PtNi2Al in I-4m2 by HSE06 → net magnetic moment 0.38 μB per atom
Ti4ZnC2S in P-6m2 by SevenNet-0 (machine-learned potential) → volume 13.3 Å³ per atom
SrIn2O4 in Pnma by r2SCAN+D3(BJ) → mean electronic relative permittivity 4.184, long-wavelength refractive index (mean over directions) 2.045
ZrTa3Al2C2 in P3m1 by PBEsol → resistivity at 300 K 21.6 μΩ cm
ScIrRhGa in F-43m by BEEF-vdW → formation energy -0.89 eV per atom
β-Si3N4, -2.25% axial strain in the [11-20] direction by HSE06 → calculated band gap 5.66 eV [observed: unstrained Si3N4 (γ, spinel, Fd-3m): band gap 5.05 eV]
Ni4Zn3Al in I4/mmm by SevenNet-0 (machine-learned potential) → lowest optical phonon at the zone centre (negative if imaginary) 113.2 cm⁻¹
SnHgZn3S3Te2 in Cm by HSE06 (remark: without LO-TO splitting) → highest zone-center phonon frequency 314 cm⁻¹